Simulation summary

1. F-covered Ir(111) at a coverage of 7.9 F atoms/nm², starting from the clean surface, lateral cell area of 0.76 nm²: r2SCAN+rVV10 (remark: this method missed its lab check on level shifts) work function (WF) 7.70 eV, ΔWF vs. unmodified surface 2.05 eV
2. B/Mo(110) adlayer system with atomic B, simulation cell of 1.12 nm² in the surface plane: rev-vdW-DF2 (remark: lies above a mixture of thinner and denser layers in rev-vdW-DF2) work function at an adsorbate density of 2.7 nm⁻² 5.09 eV, mean atoms-in-molecules (Bader) net charge per adsorbate at 2.7 per square nanometre -0.49 e, work function at an adsorbate density of 8.0 nm⁻² 5.07 eV, mean atoms-in-molecules (Bader) net charge per adsorbate at 8.0 per square nanometre -0.41 e, work function at an adsorbate density of 14.3 nm⁻² 5.65 eV, mean atoms-in-molecules (Bader) net charge per adsorbate at 14.3 per square nanometre -0.32 e
3. initially bare Pt(110), after adsorbing 6.9 Cl per nm², 0.87 nm² cell: r2SCAN+rVV10 (remark: its electronic state is in doubt; r2SCAN+rVV10's magnetism here may be an artefact; this method missed its lab check on level shifts) work function (WF) 6.34 eV, ΔWF vs. unmodified surface 1.00 eV
4. atomic phosphorus adsorbed as a layer on Si-terminated Mo₃Si(110), simulation cell of 1.35 nm² in the surface plane: rev-vdW-DF2 (remark: at best metastable in rev-vdW-DF2) work function at an adsorbate density of 17.7 nm⁻² 4.58 eV, mean atoms-in-molecules (Bader) net charge per adsorbate at 17.7 per square nanometre -0.33 e, work function at an adsorbate density of 18.5 nm⁻² 4.68 eV, mean atoms-in-molecules (Bader) net charge per adsorbate at 18.5 per square nanometre -0.25 e
5. copper (space group Fm3̄m), free-standing (111) nanofilm (thickness 3.92 nm), 19-layer slab: r2SCAN (remark: this method missed its lab check on elements' work functions) WF 4.82 eV
6. Nb lattice-matched in-plane to an Au(111) substrate, θ = 1 ML: r2SCAN+rVV10 work function (WF) 4.99 eV, minimum first-layer–substrate Au distance 2.85 angstrom, q_Bader per atom (first layer) 0.41 e, magnitude of the Hirshfeld spin population N↑ − N↓ per atom in the top layer 0.26 μB, ε_d − E_F (top layer) 0.57 eV
7. pseudomorphic Ni on Mo(110), 1 monolayer: r2SCAN+rVV10 work function (WF) 4.37 eV, minimum first-layer–substrate Mo distance 2.42 angstrom, q_Bader per atom (first layer) -0.27 e, magnitude of the Hirshfeld spin population N↑ − N↓ per atom in the top layer 0.00 μB, ε_d − E_F (top layer) -1.45 eV
8. N(CH₃)₂ adsorbed on Ru/Si-terminated CsCl-type RuSi(110), simulation cell of 0.97 nm² in the surface plane: rev-vdW-DF2 (remark: the surface itself rearranges; a forced packing, past saturation) work function at an adsorbate density of 7.2 nm⁻² 3.33 eV, mean atoms-in-molecules (Bader) net charge per adsorbate at 7.2 per square nanometre -0.71 e
9. rhodium (111) surface with adsorbed BH, simulation cell of 1.01 nm² in the surface plane: rev-vdW-DF2 work function at an adsorbate density of 1.0 nm⁻² 5.47 eV, mean atoms-in-molecules (Bader) net charge per adsorbate at 1.0 per square nanometre 0.23 e, work function at an adsorbate density of 4.0 nm⁻² 5.56 eV, mean atoms-in-molecules (Bader) net charge per adsorbate at 4.0 per square nanometre 0.26 e, work function at an adsorbate density of 6.0 nm⁻² 5.61 eV, mean atoms-in-molecules (Bader) net charge per adsorbate at 6.0 per square nanometre 0.27 e
10. atomic hydrogen adsorbed as a layer on Al-terminated Al₃Ti(110), simulation cell of 1.4 nm² in the surface plane: rev-vdW-DF2 (remark: the surface itself rearranges) work function at an adsorbate density of 23.6 nm⁻² 4.57 eV, mean atoms-in-molecules (Bader) net charge per adsorbate at 23.6 per square nanometre -0.79 e
11. cobalt (space group P6₃/mmc), free-standing (0001) nanofilm (thickness 1.39 nm), 7-layer slab: RPBE on rescaled PBEsol geometries (remark: this method missed its lab check on elements' work functions) WF 4.73 eV
12. niobium arsenide (space group I4₁md), free-standing (001) nanofilm (thickness 0.59 nm), asymmetric slab of 4 atomic layers, ordered N adlayer (8.3 atoms/nm²) on the Nb-terminated top surface: PBEsol on rescaled r2SCAN geometries (remark: this method missed its lab check on elements' work functions) (Φ_top + Φ_bottom)/2 5.77 eV
13. layer of adsorbed SiF on Si-terminated TiSi(210) (lattice parameters b < c < a), simulation cell of 0.97 nm² in the surface plane: rev-vdW-DF2 work function at an adsorbate density of 10.3 nm⁻² 6.62 eV, mean atoms-in-molecules (Bader) net charge per adsorbate at 10.3 per square nanometre -0.19 e, work function at an adsorbate density of 12.3 nm⁻² 6.66 eV, mean atoms-in-molecules (Bader) net charge per adsorbate at 12.3 per square nanometre -0.20 e, work function at an adsorbate density of 13.3 nm⁻² 6.71 eV, mean atoms-in-molecules (Bader) net charge per adsorbate at 13.3 per square nanometre -0.19 e
14. O/NiAl(110) with 17.3 O atoms nm⁻² adsorbed on the originally clean surface, lateral cell area of 0.92 nm²: RPBE//r2SCAN+rVV10 (remark: a rebuilt layer, which a real surface needn't reach; r2SCAN+rVV10 missed its lab check on level shifts; r2SCAN+rVV10's magnetism here may be an artefact) work function (WF) 5.85 eV, ΔWF vs. unmodified surface 1.23 eV
15. pseudomorphic Ni on W(110), 1 monolayer: r2SCAN+rVV10 work function (WF) 4.33 eV, minimum first-layer–substrate W distance 2.42 angstrom, q_Bader per atom (first layer) -0.28 e, magnitude of the Hirshfeld spin population N↑ − N↓ per atom in the top layer 0.00 μB, ε_d − E_F (top layer) -1.52 eV
16. an adlayer of Cp on Si-terminated C49-TiSi2(021) (axes a < c < b), 1.36 nm² cell: rev-vdW-DF2 (remark: the surface itself rearranges) work function at an adsorbate density of 3.7 nm⁻² 4.09 eV, mean atoms-in-molecules (Bader) net charge per adsorbate at 3.7 per square nanometre -0.81 e
17. cobalt disilicide (space group Fm3̄m), free-standing (100) nanofilm (thickness 1.24 nm), 9-atomic-layer slab, Si termination on both surfaces, ordered N overlayer adsorbed on the upper one at a coverage of 7.1 atoms/nm²: RPBE on rescaled r2SCAN geometries (remark: this method missed its lab check on elements' work functions) (Φ_top + Φ_bottom)/2 4.84 eV
18. WC (space group P-6m2), free-standing 0.76 nm thick (10-10) film, 6 atomic layers, unlike faces with the top one C-terminated: r2SCAN (remark: this method missed its lab check on elements' work functions; magnetic here, unlike the bulk, perhaps spuriously) (Φ_top + Φ_bottom)/2 5.39 eV
19. adlayer of acac on Ni-terminated δ-Ni2Si(100) (axes b < a < c), 1.57 nm² cell, acac: acetylacetonate: rev-vdW-DF2 work function at an adsorbate density of 0.6 nm⁻² 4.64 eV, mean atoms-in-molecules (Bader) net charge per adsorbate at 0.6 per square nanometre -1.06 e, work function at an adsorbate density of 1.3 nm⁻² 4.26 eV, mean atoms-in-molecules (Bader) net charge per adsorbate at 1.3 per square nanometre -1.05 e, work function at an adsorbate density of 1.9 nm⁻² 4.07 eV, mean atoms-in-molecules (Bader) net charge per adsorbate at 1.9 per square nanometre -1.07 e
20. Ru lattice-matched in-plane to an Pd(111) substrate, 3 atomic layers thick: r2SCAN+rVV10 (remark: the program warned about an electronic state; the slab's magnetism may be an artefact) work function (WF) 5.06 eV, minimum first-layer–substrate Pd distance 2.71 angstrom, q_Bader per atom (first layer) 0.08 e, magnitude of the Hirshfeld spin population N↑ − N↓ per atom in the top layer 0.00 μB, ε_d − E_F (top layer) -1.51 eV
21. ruthenium (101̄5) surface with adsorbed Al(CH₃), simulation cell of 1.35 nm² in the surface plane: rev-vdW-DF2 (remark: a forced packing, past saturation) work function at an adsorbate density of 12.6 nm⁻² 4.41 eV
22. Co lattice-matched in-plane to an Pd(110) substrate, θ = 1 ML: r2SCAN+rVV10 (remark: the slab's magnetism may be an artefact) work function (WF) 4.27 eV, minimum first-layer–substrate Pd distance 2.49 angstrom, q_Bader per atom (first layer) 0.43 e, magnitude of the Hirshfeld spin population N↑ − N↓ per atom in the top layer 2.32 μB, ε_d − E_F (top layer) -1.77 eV
23. osmium (space group P6₃/mmc), free-standing (112̄0) nanofilm (thickness 1.78 nm), 13-layer slab: PBEsol on rescaled r2SCAN geometries (remark: this method missed its lab check on elements' work functions; the relaxation wasn't fully converged) WF 4.88 eV
24. Nb (space group Im-3m), free-standing 1.97 nm diameter [111] nanowire, 48 atoms per repeat: r2SCAN (remark: this method missed its lab check on elements' work functions) WF 4.27 eV
25. tantalum metal (space group Im3̄m), free-standing (111) nanofilm (thickness 0.67 nm), 7-layer slab: PBEsol on rescaled r2SCAN geometries (remark: this method missed its lab check on elements' work functions) WF 3.85 eV
26. NH₂/Mo₅Si₃(110) adlayer system with Si termination, simulation cell of 1.01 nm² in the surface plane: rev-vdW-DF2 (remark: the surface itself rearranges) work function at an adsorbate density of 15.9 nm⁻² 2.56 eV
27. molybdenum phosphide (space group P6̄m2), freestanding 1.18-nm-diameter nanowire oriented along the [0001] direction, 24-atom Mo₁₂P₁₂ repeat unit: RPBE on rescaled r2SCAN geometries (remark: this method missed its lab check on elements' work functions) WF 4.50 eV
28. Pt lattice-matched in-plane to an Nb(110) substrate, 3 atomic layers thick: r2SCAN+rVV10 work function (WF) 5.67 eV, minimum first-layer–substrate Nb distance 2.69 angstrom, q_Bader per atom (first layer) -0.52 e, magnitude of the Hirshfeld spin population N↑ − N↓ per atom in the top layer 0.26 μB, ε_d − E_F (top layer) -2.09 eV
29. pseudomorphic Mo on monolayer MoS2, 2 monolayers: r2SCAN+rVV10 work function (WF) 3.76 eV, minimum first-layer–substrate S distance 2.55 angstrom, q_Bader per atom (first layer) 0.22 e, magnitude of the Hirshfeld spin population N↑ − N↓ per atom in the top layer 0.00 μB, ε_d − E_F (top layer) 0.03 eV
30. CH₂CHCH₂/NiSi₂(111) adlayer system with Si termination, simulation cell of 1.15 nm² in the surface plane: rev-vdW-DF2 (remark: the surface itself rearranges) work function at an adsorbate density of 2.6 nm⁻² 4.12 eV, mean atoms-in-molecules (Bader) net charge per adsorbate at 2.6 per square nanometre -1.25 e, work function at an adsorbate density of 3.5 nm⁻² 3.96 eV, mean atoms-in-molecules (Bader) net charge per adsorbate at 3.5 per square nanometre -1.36 e, work function at an adsorbate density of 4.3 nm⁻² 3.90 eV, mean atoms-in-molecules (Bader) net charge per adsorbate at 4.3 per square nanometre -1.21 e
31. OH* adlayer on Sc–Si-terminated ScSi(010) (axis lengths c < a < b), simulation cell of 1.16 nm² in the surface plane: rev-vdW-DF2 (remark: the surface itself rearranges; may be far too high, as forms that rebuild the surface were set aside) work function at an adsorbate density of 14.6 nm⁻² 3.41 eV, mean atoms-in-molecules (Bader) net charge per adsorbate at 14.6 per square nanometre -0.71 e, work function at an adsorbate density of 15.5 nm⁻² 2.93 eV, mean atoms-in-molecules (Bader) net charge per adsorbate at 15.5 per square nanometre -0.74 e
32. Al(CH₃) adlayer on the Al/Co-terminated CoAl(110) surface, simulation cell of 0.91 nm² in the surface plane: rev-vdW-DF2 work function at an adsorbate density of 1.1 nm⁻² 4.72 eV, mean atoms-in-molecules (Bader) net charge per adsorbate at 1.1 per square nanometre 0.90 e, work function at an adsorbate density of 2.2 nm⁻² 4.56 eV, mean atoms-in-molecules (Bader) net charge per adsorbate at 2.2 per square nanometre 0.94 e, work function at an adsorbate density of 3.3 nm⁻² 4.45 eV, mean atoms-in-molecules (Bader) net charge per adsorbate at 3.3 per square nanometre 0.91 e